Calculated properties

RPBE run on Si adatom on Pd₂Si(10-10) (Fe₂P-type, Pd/Si-terminated), bulk-truncated surface, most stable termination (remark: the same calculation in r2SCAN missed its lab check on pure metals' adatoms; the crystal distorts easily, so it may depend on the cell) finished: migration barrier (along [001]) = 0.60 eV, activation energy of diffusion, formation plus migration (along [001], stoichiometric crystal at 300 °C) = 1.29 eV, migration barrier counted from the lowest metastable state on its path (along [001]) = 0.43 eV, migration barrier (across [001]) = 0.81 eV, activation energy of diffusion, formation plus migration (across [001], stoichiometric crystal at 300 °C) = 1.50 eV
r²SCAN run on Ta at the Σ5 (210)[001] symmetric tilt grain boundary in fcc Cu, one solute atom per 0.86 nm² (remark: not checked against measurements) finished: free-surface segregation energy from a substitutional site in bulk Cu (negative if bound) (solute at its most stable site on either fracture surface) = -0.45 eV
r2SCAN+rVV10 run on a 5-atom Al cluster on Mo(110), lowest heaped or upright form finished: shortest Al-Al distance within the cluster = 2.56 Å, shortest distance to a surface Mo atom = 2.52 Å, net Hirshfeld spin moment on the cluster = 0.0 μB, adhesion energy against the free cluster frozen in this shape (positive if bound) = 12.68 eV
r²SCAN run on In-Ga-Zn oxide (amorphous, 4:2:3 metal atomic ratio), Ga atom (bonded to 4 O; 3.24 Å from the defect) at interstitial H (charge +1; as a hydroxyl; nearest metals Zn at 2.5 Å, In at 2.6 Å, In at 2.9 Å, In at 3.1 Å and Ga at 3.2 Å) (remark: such values missed their lab check; a learned potential made the glass) finished: quadrupole coupling C_Q of ⁷¹Ga = 16.1 MHz, field-gradient asymmetry η = 0.62
HSE06 run on nitrogen incorporated in place of oxygen in an amorphous In-Zn-O network (In-to-Zn ratio of 1 to 5), n-type limit (E_F at the CBM), ½N₂ and ½O₂ reservoirs, O site with pre-defect bonds to Zn of 1.93, 1.99, 2.04 and 2.07 Å (remark: a learned potential made the glass; not checked against measurements, and a related check on crystals missed; one site in one model) finished: formation energy (charge +1) = 4.97 eV, formation energy (charge -1) = 4.46 eV
rev-vdW-DF2 run on bare monoclinic ZrO₂(-111) substrate, ordered monolayer of the thiol C8H18S (R-SH → RS* + H*, R = octyl, H* on a surface anion), 4.51 × 10¹⁴ molecules/cm², 2 per cell (remark: not checked against measurements; protons moved, so the layer isn't quite the equation's product) finished: reaction energy per molecule (from the uncoated surface and the gas, negative if favourable) = -1.67 eV, reaction energy per area (from the uncoated surface and the gas, negative if favourable) = -7.5 eV/nm²
r2SCAN+rVV10 run on AlMe2Cl adsorbed on bare Si(111), with adatoms and rest atoms (2×2), non-dissociative adsorption, θ = 0.65 nm⁻² (remark: this method missed its lab check; partly dissociated, with a bond stretched by over 18%; at best metastable, as a reacted form is lower in r2SCAN+rVV10) finished: adsorption energy (against half a free [AlMe2Cl]2 molecule) = -0.82 eV
HISS run on a-In₂O₃ with interstitial O, site where the 0 charge state forms a peroxide anion, one O coordinated to three In at 2.17, 2.46 and 2.46 Å, the other to two In at 2.12 and 2.22 Å (remark: a learned potential made the glass; not checked against measurements, and a related check on crystals missed; a single hole may be bound too weakly; one site in one model; includes a lasting rearrangement of the glass) finished: effective correlation energy U = -1.12 eV
r²SCAN run on 3C-SiC (space group F-43m, cubic), point defect Mg_Si finished: distance from the Mg atom to its nearest neighbour, C (charge -1) = 2.06 Å, displacement of the Mg atom from the lattice site (charge -1) = 0.03 Å
RPBE on r2SCAN geometries run on single interstitial Cu atom in a-Ti₄₇N₃₃O₂₀, initially placed in the largest voids and relaxed, averaged over sites (remark: not checked against measurements; a learned potential made the glass; the glass settled further at some sites) finished: solution energy (against bulk Cu) = 1.78 eV
transition-state theory on r2SCAN+rVV10 run on amorphous HfO2 with 6.7 OH per nm², reaction [C5H13O2Si]* + Ru(tmm)(CO)3 → [C5H13O2Si]Ru(tmm)(CO)2* + CO (Ru(tmm)(CO)3 = tricarbonyl(trimethylenemethane)ruthenium) at a full inhibitor layer of trimethoxy(propyl)silane (bound by Si(nPr)(OMe)3 + H* → SiC5H13O2* + CH4O; 2.5 per nm²), less one molecule per cell,, 1.19 nm² cell, gas at 10 Pa (remark: not checked against measurements; an unconfirmed saddle; one patch of a glass that a learned potential made; with estimated vibrations) finished: log10 of the prefactor of the reaction from the adsorbed state in s⁻¹ (250 °C) = 11.9, log10 of the rate constant of the reaction from the adsorbed state in s⁻¹ (250 °C) = -5.1
r2SCAN+rVV10 run on Hf₀.₅Zr₀.₅O₂:Sr (3.12 cat%) in the monoclinic P21/c phase with compensating V_O on 1.56% of sites, in-plane cell vectors of the polar phase's (111) plane scaled by 0% biaxial strain, own orientation of lowest energy, one special quasi-random Zr₁₆Hf₁₅SrO₆₃ cell (remark: not checked against measurements; the monoclinic phase is strongly distorted) finished: theoretical band gap (counting any defect levels) = 4.24 eV
ωB97X-D3(BJ) run on vapor-phase H₂ addition to MoO₂F₂ producing MoH(O)(OH)F₂ finished: activation entropy at 298 K and 1 bar (from separated reactants, singlet path) = -112.1 J/(mol K), zero-point contribution to the activation enthalpy (from separated reactants, singlet path) = 11.1 kJ/mol
optB88-vdW//rev-vdW-DF2 run on CO adsorbed on the N termination of epsilon-TaN(10-11) (remark: the same calculation in rev-vdW-DF2 missed its lab check on binding energies) finished: harmonic free energy of adsorption at 10 Pa (200 °C) = -0.69 eV, harmonic free energy of adsorption at 10 Pa (300 °C) = -0.44 eV, harmonic free energy of adsorption at 10 Pa (400 °C) = -0.18 eV
TASK on r2SCAN geometries run on germanium (space group Fd-3m) substitutionally doped with bismuth to 8.1×10²⁰ atoms/cm³ (1.85 atomic percent), periodic dopants in charge state q = 0, undoped lattice parameters from r2SCAN, w/o SOC, CB edge taken as E_c(L) (remark: not checked against measurements; the sampled k-points may miss some valleys) finished: Fermi level above the conduction band edge = 0.445 eV
optB86b-vdW on r2SCAN geometries run on ZrN (space group Fm-3m), interstitial Li (remark: not checked against measurements) finished: solution energy (against bulk Li) = 4.00 eV